| formula | symmetry | functional | result |
|---|---|---|---|
| URh6Si4 | P-6m2 | r²SCAN | C_abs/V of a small sphere in water (400–700 nm) 13 μm²/μm³; C_abs/V of a small sphere in water (700–1350 nm) 4.2 μm²/μm³ |
| Pb3O(OH)2I2 | C2/m | r²SCAN | ΔE_hull 15 meV atom⁻¹; cohesive energy 3.50 eV/atom; mass per unit volume 6.32 g/cm^3; heat of formation with spin-orbit effects included -0.994 eV/atom |
| Pd2Pt2In | C2/c | r²SCAN | dNN(Pt–Pt) 2.78 Å; Pd–Pt nearest-neighbor distance 2.79 Å; Pt–In nearest-neighbor distance 2.81 Å |
| MgNbIrZn | F-43m | r²SCAN | niobium 4d occupation number per atom 4.9; Nb 4d-band center vs. VBM (occupied states) -2.21 eV; iridium 5d occupation number per atom 8.1; Ir 5d-band center vs. VBM (occupied states) -2.92 eV; zinc 3d occupation number per atom 10; Zn 3d-band center vs. VBM (occupied states) -6.99 eV |
| VFeB4 | P6/mmm | r²SCAN | volume per atom 8 A^3/atom |
| La6RuGa2 | P-62m | r²SCAN | lanthanum 5d occupation number per atom 2.2; lanthanum 5d band centre (filled states only, Fermi level at zero) -1.36 eV; lanthanum 4f occupation number per atom 0.1; lanthanum 4f band centre (filled states only, Fermi level at zero) -1.05 eV; ruthenium 4d occupation number per atom 7.3; ruthenium 4d band centre (filled states only, Fermi level at zero) -1.98 eV |
| C4H2N2O2STl2 | P21/c | HSE06 | computed energy gap 3.2 eV |
| YNiB4 | Cmmm | r²SCAN | computed energy gap 0.0 eV |
| Ba2Sr3Ca3 | Pmmm | r²SCAN | C11 15.0 GPa; C12 11.0 GPa; C13 11.5 GPa; C22 14.8 GPa; C23 11.2 GPa; C33 15.3 GPa |
| Ca2SnN2 | Cmce | r²SCAN | imaginary part of the dielectric constant due to interband transitions at 3 eV 5.6; imaginary part of the dielectric constant due to interband transitions at 5 eV 6.6 |
| Sc12Ni6Te | Im-3 | r²SCAN | free-carrier plasma frequency 1.82 eV; r.m.s. Fermi speed 1.90 ×10⁵ m/s; ρ0 × λ 30.8 ×10⁻¹⁶ Ω m² |
| InZr2(PO4)3 | R-3c | r²SCAN shifted to the HSE06 gap | direct optical absorption onset E_onset at 1 μm⁻¹ 5.19 eV; computed offset of the absorption onset above the band gap 0.04 eV; direct optical absorption onset E_onset at 10 μm⁻¹ 5.29 eV; optical absorption coefficient for vertical transitions at a wavelength of 589 nm 0.00 per μm; ideal solar conversion efficiency of a 0.5 micron thick PV cell without phonon-assisted absorption 0.0 % |
| Sr8Au2Zn | C2/m | r²SCAN | magnetization M 0.0 Bohr magnetons per atom |
| Fr2LiTlF6 | Fm-3m | r²SCAN shifted to the HSE06 gap | n∞ 1.63; ε_inf 2.65; n(589 nm) 1.65; reciprocal dispersive power 53; direct optical absorption onset E_onset at 1 μm⁻¹ 5.29 eV; computed offset of the absorption onset above the band gap 0.13 eV |
| Pu2O(PO4)2 | Cmce | r²SCAN | P–O nearest-neighbor distance 1.52 Å; Pu–O nearest-neighbor distance 2.06 Å |
| Y3Zr3Rh9Si2 | P-62m | r²SCAN | formation energy from the elements -1.0 eV/atom |